According to r²SCAN ΔSCF on r²SCAN+rVV10 geometries, a surface N atom (bonded to 3 Al, and to Al of the adsorbate; level with the adsorbate-free surface's top heavy atom) beside intact adsorbed AlEt3 on bare AlN(10-10) surface (surface coverage 1.08 nm⁻²) (remark: its lab check passed, but had no case like this; partly dissociated, with a bond stretched by over 18%; at best metastable, as a reacted form is lower) has a core-level N 1s binding energy (from the vacuum level of the adsorbate-free surface, calibrated to one measured line) of 401.13 eV, a core-level N 1s binding-energy shift (relative to the substrate's own line) of 0.02 eV, an initial-state part of the N 1s shift (relative to the substrate's own line) of -0.10 eV and a final-state (screening) part of the N 1s shift (relative to the substrate's own line) of 0.12 eV.